DFT-PBEsol gives the (010) surface plane of Ag1 Au2 [Immm] (8.2 Å thick film) a work function of 4.88 eV. As measured, WSi2 (I4/mmm) has a work function of 4.62 eV. DFT-PBE predicts that the (001) surface of tetragonal WSi2 [I4/mmm] (11.7 Å film) has a work function of 4.49 eV. DFT-PBEsol gives the (001) surface of CoWP [Pnma] (10.0 Å film) a work function of 4.40 eV. optB88-vdW predicts that the (001) surface of KVSe2 [C2/c] (10.4 Å film) has a work function of 4.15 eV. Experiment gives V2O3 (R-3c) a work function of 4.9 eV (average for clean surface). PBE+D2 predicts that the (0001) surface of corundum V2O3 [R-3c] (9.5 Å film) has a work function of 3.25 eV. PBE+D3 gives the (110) surface plane of Ag1 Cu1 Zn2 [P4/mmm] (6.4 Å thick film) a work function of 4.47 eV. DFT-PBE predicts that a (010) film of TiPtSi2 (about 13 Å thick (on the ordered crystal's own axes), with Ir for the outermost Pt) has a work function of 4.72 eV. DFT (r2SCAN) predicts that the (001) surface plane of Hg2 Mg1 [C2/m] (6.8 Å thick film) has a work function of 3.98 eV.